With r²SCAN, we obtain for Ta2Mn3Co (space group R-3m) a calculated band gap with spin-orbit coupling of 0.00 eV.